Simulation summary

ordered Hf0.5Zr0.5Cl4 (P2, No. 3) / LAK (remark: doubtful) / harmonic average of the effective mass of holes over crystal directions: 2.086 m_0
Ga2AlN3 (Cmc21), -1.6% biaxial strain in the (001) plane / PBEsol / harmonic average of the effective mass of holes over crystal directions: 0.598 m_0 / ΔE vs. the undeformed cell: 8.201 meV/atom / half-trace of the in-plane stress tensor (compression negative): -7.458 GPa
ordered In1.5Ga0.5O3 (R3, No. 146), (0001) in-plane biaxial strain of -1.5% / RPBE (remark: doubtful) / harmonic average of the effective mass of holes over crystal directions: 1.520 m_0
tetragonal sodium niobium oxide (P4/mbm, No. 127), (100) in-plane biaxial strain of +1% / WC (remark: doubtful) / harmonic average of the effective mass of holes over crystal directions: 1.670 m_0
ordered Hg0.5Mg0.5Se0.5Te0.5 (R3m, No. 160) / PBE+D3(BJ) (remark: doubtful: the gap is so narrow that the bands may be inverted) / harmonic average of the effective mass of holes over crystal directions: 0.091 m_0
halite (table salt) / LDA / harmonic average of the effective mass of holes over crystal directions: 1.120 m_0
ordered Cs0.5Rb0.5Cl0.5I0.5 (P4mm, No. 99) / PBEsol (remark: doubtful) / harmonic average of the effective mass of holes over crystal directions: 1.220 m_0
ordered In0.5Ga0.5Te, two-dimensional (2D) nanosheet / GLLB-SC / harmonic average of the effective mass of holes over crystal directions: 2.430 m_0
Ca2O6SiTi (P4/mmm, No. 123), -0.5% uniaxial deformation along [110] / PBEsol (remark: doubtful) / harmonic average of the effective mass of holes over crystal directions: 1.056 m_0
O6PbSrZr2 (P4/mmm, No. 123), fixed SrCaZr2O6 cell / r²SCAN+rVV10 (remark: doubtful) / harmonic average of the effective mass of holes over crystal directions: 1.759 m_0
aluminum nitride (P6_3/mmc, No. 194) / r²SCAN / harmonic average of the effective mass of holes over crystal directions: 1.997 m_0
ZnPb4SSe4 (I4mm) / PBE / harmonic average of the effective mass of holes over crystal directions: 0.268 m_0
silver thioarsenite (R3c, No. 161), (0001) in-plane biaxial strain of -3.6% / PBE / harmonic average of the effective mass of holes over crystal directions: 0.652 m_0 / ΔE vs. the undeformed cell: 5.611 meV/atom / half-trace of the in-plane stress tensor (compression negative): -1.092 GPa
HfO2 (C2/m), +0.8% biaxial strain in the (100) plane / vdW-DF2 (remark: doubtful) / harmonic average of the effective mass of holes over crystal directions: 4.445 m_0
ordered In0.125Ga0.625Al0.25N (I-4m2, No. 119) / PBE / harmonic average of the effective mass of holes over crystal directions: 0.445 m_0
ordered Sr0.5Ca0.5HfO3 (P4/mmm, No. 123) / PBEsol (remark: doubtful) / harmonic average of the effective mass of holes over crystal directions: 1.225 m_0
LaN2OTa (Fmmm, No. 69), +2% [010] uniaxial strain, lateral dimensions fixed / PBE (remark: doubtful) / harmonic average of the effective mass of holes over crystal directions: 2.183 m_0
potassium azide (P4/mmm, No. 123) / r²SCAN / harmonic average of the effective mass of holes over crystal directions: 1.961 m_0
N8Si5Zr (R-3m, No. 166) / GFN1-xTB (tight binding) / harmonic average of the effective mass of holes over crystal directions: 0.986 m_0 / GH: 148.4 GPa / Hill-averaged Young's modulus: 365.6 GPa / elastic stiffness c11: 426.5 GPa / elastic stiffness c12: 98.68 GPa
ordered CdS0.8Se0.2 (Imm2, No. 44) / r²SCAN / harmonic average of the effective mass of holes over crystal directions: 0.361 m_0
Al2O8SbTa (P2, No. 3) / PBE (remark: doubtful) / harmonic average of the effective mass of holes over crystal directions: 1.555 m_0
ordered GeS0.5Se0.5 (Pmn2_1, No. 31), (010) in-plane biaxial strain of +2.4% / TASK (remark: doubtful) / harmonic average of the effective mass of holes over crystal directions: 0.943 m_0
Zr3HfO8 (Pmm2), +1% uniaxial strain along [001] / r²SCAN (remark: doubtful) / harmonic average of the effective mass of holes over crystal directions: 1.291 m_0
corundum-type indium sesquioxide, (0001) in-plane biaxial strain of -1.6% / PBEsol (remark: doubtful) / harmonic average of the effective mass of holes over crystal directions: 1.339 m_0
Br2ClCsPb (P4/mmm, No. 123) / r²SCAN / harmonic average of the effective mass of holes over crystal directions: 0.189 m_0
Ba2O9SrTi3 (Cmmm, No. 65), -2.25% uniaxial deformation along [001] / PBE (remark: doubtful) / harmonic average of the effective mass of holes over crystal directions: 1.199 m_0
Cu2GaO4Sc (P-3m1, No. 164), (0001) in-plane biaxial strain of -1.5% / r²SCAN (remark: doubtful) / harmonic average of the effective mass of holes over crystal directions: 1.236 m_0
ordered Cd0.5Zn0.5S0.5Se0.5 (P3m1, No. 156), (0001) in-plane biaxial strain of +0.75% / TASK / harmonic average of the effective mass of holes over crystal directions: 0.487 m_0
Ge4N4OS (Cm, No. 8), (001) in-plane biaxial strain of -2% / LDA (remark: doubtful) / harmonic average of the effective mass of holes over crystal directions: 2.268 m_0
LaScB2S6 (R-3) / AM05 / harmonic average of the effective mass of holes over crystal directions: 0.684 m_0
R-niobia (C2/m, No. 12), +2% [100] uniaxial strain, lateral dimensions fixed / PBE / harmonic average of the effective mass of holes over crystal directions: 1.985 m_0
ordered AgCl0.8Br0.2 (I4/mmm, No. 139) / GFN1-xTB (tight binding) / harmonic average of the effective mass of holes over crystal directions: 0.633 m_0 / GH: 7.34 GPa / Hill-averaged Young's modulus: 21.16 GPa / elastic stiffness c11: 71.12 GPa / elastic stiffness c12: 65.15 GPa